DFT results

the aqueous cleavage of the Si-H bond of Si(OH)2F-H by F⁻, 3 further explicit waters, etchant at 1 mol/L, associative path
functional: ωB97M-V/SMD//B3LYP-D4
remark: this method missed its lab check
gas-phase electronic part of the Gibbs energy barrier at 25 °C: 97.1 kJ/mol
continuum solvation part of the Gibbs energy barrier at 25 °C: 1.3 kJ/mol
zero-point part of the Gibbs energy barrier at 25 °C: -18.9 kJ/mol
thermal enthalpy part of the Gibbs energy barrier at 25 °C: 0.5 kJ/mol
entropic (-TΔS) part of the Gibbs energy barrier at 25 °C: -4.3 kJ/mol

splitting of Si(CH3)(OH)2–OSi(OH)3 (a cluster mimicking low-k organosilica) at the Si–O bond by HF and H3O⁺ acting together in water, 3 further explicit waters, etchant at 1 mol/L, its parts already together, associative path
functional: ωB97M-V/SMD//B3LYP-D4
remark: this method missed its lab check
gas-phase electronic part of the Gibbs energy barrier at 25 °C: -114.7 kJ/mol
continuum solvation part of the Gibbs energy barrier at 25 °C: 93.8 kJ/mol
zero-point part of the Gibbs energy barrier at 25 °C: 14.8 kJ/mol
thermal enthalpy part of the Gibbs energy barrier at 25 °C: -2.5 kJ/mol
entropic (-TΔS) part of the Gibbs energy barrier at 25 °C: 62.5 kJ/mol